the gas-phase reaction Al(CH3)2Br → Al(CH2)Br + CH4
functional: ωB97M-V//PBE0-D3(BJ)
remark: not checked against measurements
298 K enthalpy of reaction: 293.6 kJ mol⁻¹

gas-phase reaction CoCp(CO) + Si(OH)(CH3)(OSiH3)2 → CoH(OSi(CH3)(OSiH3)2)Cp(CO), second reactant: a molecular model of a silanol beside a methyl; surface modeled: a low-k organosilicate
functional: PBE0-D3(BJ)//ωB97X-D3(BJ)
remark: not checked against measurements
H(products) − H(reactants) at 298 K: 26.5 kJ mol⁻¹

gas-phase reaction SiMe3(NEt2) + HF → SiMe3F + HNEt2
functional: r2SCAN-D4//PBE0-D3(BJ)
remark: not checked against measurements
molar enthalpy of reaction, Δ_rH_m, at 298 K: -106.2 kJ mol⁻¹

gas-phase reaction InMe2(OiPr) + H2O → InMe2(OH) + iPrOH
functional: ωB97M(2)//PBE0-D3(BJ)
remark: not checked against measurements
molar enthalpy of reaction, Δ_rH_m, at 298 K: 2.9 kJ mol⁻¹

the gas-phase reaction Cd(OiPr)2 → CdH(OiPr) + Me2CO
functional: r2SCAN-D4//PBE0-D3(BJ)
remark: not checked against measurements
molar enthalpy of reaction, Δ_rH_m, at 298 K: 43.9 kJ mol⁻¹

gas-phase formation of InHF2 and Al(CH3)2F from InF3 and AlH(CH3)2 via ligand exchange
functional: PW6B95-D3(BJ)//ωB97X-D3(BJ)
remark: not checked against measurements
H(products) − H(reactants) at 298 K: -181.9 kJ mol⁻¹

gas-phase silylation Cu(Me-amd) + Si2H6 → Cu(SiH3) + SiH3N(C(CH3)(NCH3))(CH3), Me-amd: N,N'-dimethylacetamidinate
functional: PW6B95-D3(BJ)//ωB97X-D3(BJ)
remark: not checked against measurements
H(products) − H(reactants) at 298 K: -65.8 kJ mol⁻¹

the gas-phase reaction IrCp(CO)2 → Ir(CO)2 + Cp
functional: r2SCAN-D4//PBE0-D3(BJ)
remark: not checked against measurements; spin-orbit coupling is treated only roughly
298 K enthalpy of reaction: 387.5 kJ mol⁻¹

homogeneous gas-phase silylation step RuCl4 + SiH4 → Ru(SiH3)Cl3 + HCl
functional: PBE0-D3(BJ)//ωB97X-D3(BJ)
remark: not checked against measurements; a ground state's spin is unsure; a species has a lower, rearranged form
H(products) − H(reactants) at 298 K: -50.4 kJ mol⁻¹

gas-phase reaction MoI4 → MoI3 + I
functional: rev-vdW-DF2//PBE0-D3(BJ)
remark: not checked against measurements
298 K enthalpy of reaction: 251.4 kJ mol⁻¹

gas-phase reaction MoHCl4 → MoCl3 + HCl
functional: PBE0-D3(BJ)
remark: not checked against measurements
molar enthalpy of reaction, Δ_rH_m, at 298 K: 35.5 kJ mol⁻¹
ΔrS(298 K, 1 bar): 142 J/(mol K)

the gas-phase reaction SiCl(CH3)3 + Si(OSiH3)3 → Si(CH3)3 + SiCl(OSiH3)3, second reactant: a molecular model of an E′ centre, which is a threefold Si with an unpaired electron; surface modeled: silica
functional: PW6B95-D3(BJ)//ωB97X-D3(BJ)
remark: not checked against measurements
H(products) − H(reactants) at 298 K: -5.2 kJ mol⁻¹

the gas-phase silylation ZnCl2 + SiH4 → Zn(SiH3)Cl + HCl
functional: PBE0-D3(BJ)//ωB97X-D3(BJ)
remark: not checked against measurements
H(products) − H(reactants) at 298 K: 76.3 kJ mol⁻¹

gas-phase reaction Ru(hfac)2(CO)2 + H2 → RuH(hfac)(CO)2 + Hhfac, hfac: hexafluoroacetylacetonato
functional: ωB97M(2)//PBE0-D3(BJ)
remark: not checked against measurements
molar enthalpy of reaction, Δ_rH_m, at 298 K: 84.7 kJ mol⁻¹

gas-phase reaction Al(CH3CH(CH2)CH3)2(MeCp) → Al(CH3CH(CH2)CH3)(CH3CHCH2)(MeCp) + CH3
functional: PBE0-D3(BJ)
remark: not checked against measurements
298 K enthalpy of reaction: 320.0 kJ mol⁻¹
entropy change of the reaction at 298 K and 1 bar: 171 J/(mol K)

gas-phase reaction Mg(NMe2)2 → MgH(NMe2) + MeN=CH2
functional: r2SCAN-D4//PBE0-D3(BJ)
remark: not checked against measurements
molar enthalpy of reaction, Δ_rH_m, at 298 K: 135.4 kJ mol⁻¹

the gas-phase ligand exchange MoCl4 + SiH(CH3)3 → MoHCl3 + SiCl(CH3)3
functional: CCSD(T)//ωB97X-D3(BJ)
remark: not checked against measurements
H(products) − H(reactants) at 298 K: -11.6 kJ mol⁻¹

gas-phase reaction CrO2(OtBu)2 → CrO2(OH)(OtBu) + Me2C=CH2
functional: PBE0-D3(BJ)
remark: not checked against measurements
molar enthalpy of reaction, Δ_rH_m, at 298 K: 86.7 kJ mol⁻¹
ΔrS(298 K, 1 bar): 194 J/(mol K)

gas-phase reaction As(OtBu)3 + NH3 → As(NH2)(OtBu)2 + tBuOH
functional: r2SCAN-D4//PBE0-D3(BJ)
remark: not checked against measurements
molar enthalpy of reaction, Δ_rH_m, at 298 K: 26.6 kJ mol⁻¹

the gas-phase reaction BiBr3 + NH3 → BiBr2(NH2) + HBr
functional: ωB97M-V//PBE0-D3(BJ)
remark: not checked against measurements
molar enthalpy of reaction, Δ_rH_m, at 298 K: 99.4 kJ mol⁻¹
Gibbs free energy of reaction at 298 K and 1 bar: 95 kJ mol⁻¹
Gibbs free energy of reaction at 500 K and 1 bar: 91 kJ mol⁻¹
Gibbs free energy of reaction at 700 K and 1 bar: 87 kJ mol⁻¹

gas-phase reaction CH3CH2NHCH3 → CH3CH2NH + CH3
functional: RPBE//PBE0-D3(BJ)
remark: not checked against measurements
298 K enthalpy of reaction: 297.2 kJ mol⁻¹

gas-phase reaction Mo(CO)6 → Mo(CO)5 + CO
functional: CCSD(T)//PBE0-D3(BJ)
remark: the same calculation in ωB97M-V missed its lab check
298 K enthalpy of reaction: 159.4 kJ mol⁻¹

gas-phase reaction CH3CH2OH + Si(OH)3(Si(OH)3) → SiH(OH)3 + Si(OH)3(OCH2CH3), second reactant: a molecular model of an oxygen vacancy, which is an Si-Si bond; surface modeled: silica
functional: r2SCAN-D4//ωB97X-D3(BJ)
remark: not checked against measurements
H(products) − H(reactants) at 298 K: -139.0 kJ mol⁻¹

gas-phase reaction CH3C(NH)NH2 → CH2C(NH)NH2 + H
functional: CCSD(T)//PBE0-D3(BJ)
remark: not checked against measurements
298 K enthalpy of reaction: 399.7 kJ mol⁻¹